Calculated properties

Within PET-MAD-S 1.6 (machine-learned potential), V10NbW (P2/m) is found to have a ΔE vs. C2/m order of -3.407 meV atom⁻¹.
WAlO<sub>4</sub> (P2<sub>1</sub>/c) was studied in PET-MAD-S 1.6 (machine-learned potential), where its ΔE vs. C2/m order equals 138.1 meV atom⁻¹.
PbSnTe<sub>2</sub> (P-1) (ordered P-1 structure) was studied in WC (remark: doubtful: it includes the strain energy of another functional's geometry), where its ΔE vs. C2/m order equals 0.875 meV atom⁻¹.
Within r²SCAN, GaNbO4 (P1) (P1 order with 59% unlike pairs) is found to have a ΔE vs. C2/m order of 93.31 meV atom⁻¹.
TaNbCN (P21/m) was studied in BLYP (remark: doubtful: it includes the strain energy of another functional's geometry), where its ΔE vs. C2/m order equals -2.065 meV atom⁻¹.
Within HSE, MnFeCo3Ni3 (Cccm) (remark: doubtful: it includes the strain energy of another functional's geometry) is found to have a ΔE vs. C2/m order of -1.500 meV atom⁻¹.
Within r²SCAN+rVV10, PtSnSe<sub>3</sub> (P1) (ordered P1 structure) is found to have a ΔE vs. C2/m order of 121.1 meV atom⁻¹.
Within PET-MAD-S 1.6 (machine-learned potential), ZrSeTe (P2/m) (remark: doubtful: it includes the strain energy of another functional's geometry) is found to have a ΔE vs. C2/m order of 4.791 meV atom⁻¹.
CuAgN<sub>2</sub>C<sub>2</sub>O<sub>2</sub> (P-1) (P-1 ordering, 0% unlike pairs) was studied in r²SCAN+D3(BJ) (remark: doubtful), where its ΔE vs. C2/m order equals 59.61 meV atom⁻¹.
Pb2Cd2SnSe5 (P-1) (P-1 order with 60% unlike pairs) was studied in r²SCAN (remark: doubtful: it includes the strain energy of another functional's geometry), where its ΔE vs. C2/m order equals -0.426 meV atom⁻¹.
In<sub>2</sub>BiSe (R-3m) was studied in PET-OMat-S (machine-learned potential), where its ΔE vs. C2/m order equals 28.86 meV atom⁻¹.
Li<sub>2</sub>TaO<sub>3</sub> (C2/c) was studied in HSE (remark: doubtful: it includes the strain energy of another functional's geometry), where its ΔE vs. C2/m order equals 69.55 meV atom⁻¹.
ordered Sr<sub>0.5</sub>Ca<sub>0.5</sub>Se<sub>2</sub> (Imma) was studied in BEEF-vdW (remark: doubtful: it includes the strain energy of another functional's geometry), where its ΔE vs. C2/m order equals -1.253 meV atom⁻¹.
Within DFT-LDA, Sc2IrNi2Pt (C2/c) (remark: doubtful: it includes the strain energy of another functional's geometry) is found to have a ΔE vs. C2/m order of 14.11 meV atom⁻¹.
Within HSE, SrCa<sub>2</sub>In<sub>2</sub>As<sub>4</sub> (P1) (ordered Cm structure) (remark: doubtful: it includes the strain energy of another functional's geometry) is found to have a ΔE vs. C2/m order of 15.03 meV atom⁻¹.
CdClI (P-1) (Cm ordering, 58% unlike pairs) was studied in rev-vdW-DF2, where its ΔE vs. C2/m order equals 13.61 meV atom⁻¹.